- Y2Cu2Ag (P4/mbm): r2SCAN+rVV10 bulk modulus 80 GPa
- BaNi2Al3 (P6/mmm): r2SCAN bulk modulus 89 GPa
- NaAlP2S6 (Fdd2): r2SCAN bulk modulus 23 GPa
- Li6Bi2O7 (P21/c): r2SCAN bulk modulus 87 GPa
- Li2Sr2Zn15 (R-3m): r2SCAN bulk modulus 66 GPa
- Ni2RhS4 (Imma): r2SCAN bulk modulus 95 GPa
- In4Sn3O12 (P-1): r2SCAN+rVV10 bulk modulus 186 GPa
- LaMn4Si2 (Cmmm): PBEsol bulk modulus 161 GPa
- TiWNi6 (P-6m2): r2SCAN bulk modulus 242 GPa
- MnPd6Bi (P4/mmm): r2SCAN+rVV10 bulk modulus 161 GPa
- scandium monocarbide (ScC) (Pnma): r2SCAN bulk modulus 162 GPa
- Sr7Cu8VO16 (Imm2): r2SCAN+U bulk modulus 114 GPa
- MgGa2SiN4 (Pmn21): r2SCAN bulk modulus 193 GPa
- LaMnSbO (P4/nmm): r2SCAN+rVV10 bulk modulus 68 GPa
- Li15Ba2Al2 (R-3m): r2SCAN+rVV10 bulk modulus 16 GPa
- Ba2CuF6 (Cmce): r2SCAN+U+rVV10 bulk modulus 68 GPa